Simulation summary

According to r2SCAN, Ta3WNi4 (P4/mmm) has a mass per unit volume of 14.32 g/cm^3, an E_hull (compound itself excluded from the hull) of 37 meV/atom, a cohesive energy of 6.54 eV per atom and a DOS at the Fermi level of 0.54 per eV per atom.